Computed values

crystal; system; functional; E_rel (lowest found at r = 3.84 Å, q = 0, zero at the nearest pair) [eV]; E_rel (lowest found at r = 4.02 Å, q = 0, zero at the nearest pair) [eV]; E_rel (lowest found at r = 4.24 Å, q = 0, zero at the nearest pair) [eV]; E_rel (lowest found at r = 4.36 Å, q = 0, zero at the nearest pair) [eV]; E_rel (lowest found at r = 4.45 Å, q = 0, zero at the nearest pair) [eV]; E_rel (lowest found at r = 4.49 Å, q = 0, zero at the nearest pair) [eV]
monoclinic hafnium oxide; N_O-Nb_Hf pair; r²SCAN; 0.49; 0.50; 0.52; 0.53; 0.49; 0.42